Compound	Symmetry	Functional	Result
orthorhombic CoRh6Ir5	Immm, #71	DFT-r2SCAN	cobalt 3d density of states at the Fermi energy per eV per cobalt atom 1.16; rhodium 4d density of states at the Fermi energy per eV per rhodium atom 0.94; iridium 5d density of states at the Fermi energy per eV per iridium atom 1.06
orthorhombic SrCaCuGa	Amm2, #38	DFT-r2SCAN	σ_abs/V for a small spherical nanoparticle in water at λ = 400–700 nm 34 μm²/μm³; σ_abs/V for a small spherical nanoparticle in water at λ = 700–1350 nm 6.5 μm²/μm³
triclinic Cu2NiV3(PO4)6	P1, #1	r2SCAN+U shifted to the HSE06 gap	n (λ = 589 nm, E at 45° to c) 1.92; RI at 589 nm (vibration direction 58° from a) 2.04; refractive index at 589 nm in a direction 35° from the b axis 2.16
tetragonal Y2Ru	I4/mcm, #140	DFT-r2SCAN	Bader partial charge averaged over Y sites 1.19 e; Bader partial charge averaged over Ru sites -2.38 e
tetragonal HfTi2InC	P4/mmm, #123	DFT-r2SCAN	hafnium 5d density of states at the Fermi energy per eV per hafnium atom 0.55; titanium 3d density of states at the Fermi energy per eV per titanium atom 0.92; indium 5s density of states at the Fermi energy per eV per indium atom 0.003; indium 5p density of states at the Fermi energy per eV per indium atom 0.048; carbon 2p density of states at the Fermi energy per eV per carbon atom 0.044
triclinic C16H30Al2N2O2	P-1, #2	r2SCAN+rVV10	Bader partial charge averaged over N sites -1.48 e; Bader partial charge averaged over H sites 0.02 e; Bader partial charge averaged over Al sites 2.44 e; Bader partial charge averaged over C sites 0.01 e; Bader partial charge averaged over O sites -1.38 e
orthorhombic Cs2PbI3Cl	Immm, #71	r2SCAN+rVV10	zz component of the Cl electric-field-gradient tensor in its principal axis system 8.92 ×10²¹ V/m²; η_Q(Cl) 0.18; magnitude of e²qQ/h at the Cl site 17.6 MHz; Cl NQR frequency ν_NQR (highest line) 8.86 MHz
tetragonal Yb5Co4Ge10	P4/mbm, #127	DFT-r2SCAN	minimum cobalt–germanium bond distance d_min 2.32 Å; minimum ytterbium–germanium bond distance d_min 2.83 Å
LaNiCuAl	R3m	DFT-r2SCAN	intraband plasma frequency 4.64 eV; root-mean-square Fermi velocity 5.01 ×10⁵ m/s; ρ_0λ product 12.6 ×10⁻¹⁶ Ω m²; lowest free-carrier plasma energy 3.16 eV; maximum plasma energy ħω_p 5.22 eV; best-axis ρλ 10.3 ×10⁻¹⁶ Ω m²
Pd8SnTe2	C2/m	DFT-r2SCAN	width of the hyperbolic region 0.00 eV; average interband dielectric loss factor ε″ over the 800–2500 nm band 44
Li2InGaSe4	I-4	r2SCAN+rVV10	electron effective mass in the ab plane 0.27 m₀; electron mass parallel to the c-axis 0.29 m₀
monoclinic SrCa2Ni2	C2/c, #15	DFT-r2SCAN	shortest Ni–Ni bond length 2.32 Å; minimum calcium–nickel bond distance d_min 2.81 Å; minimum strontium–nickel bond distance d_min 3.21 Å